Simulation summary

Q: What does SCAN+rVV10 give for IrTl2AsO8 [Cmmm]?
A: The formation energy is -0.91 eV per atom.